With B3LYP-D4/C-PCM, we obtain for the second transition state in the aqueous cleavage of the Si-N bond of Si(SiH3)2(NH2)-NHSiH3 (a cluster model of silicon-rich nitride) by OH⁻ (3 further explicit waters, etchant at 1 mol/L, associative path; at this point: H transfer) a Si-N distance (bond to the leaving group) of 1.761 Å and a magnitude of the imaginary frequency of 1020 cm-1.

With B3LYP-D4/C-PCM, we obtain for the third transition state for Si–N bond cleavage by aqueous HF<sub>2</sub>⁻ in the silicon nitride cluster model SiF<sub>3</sub>-N(SiH<sub>3</sub>)<sub>2</sub> (6 further explicit waters, etchant at 1 mol/L, associative path; at this point: 2 H transfers) a Si-N distance (bond to the leaving group) of 1.887 Å and a magnitude of the imaginary frequency of 539 cm-1.